Calculated properties

r2SCAN predicts that a Hf-on-Zr substitution adjacent to H in an interstitial position in monoclinic ZrO2 (charge -1, C1 symmetry) has a mean distance from H to 2 Zr neighbours (for the defect's H) of 2.008 Å and a net spin moment of 0 μB.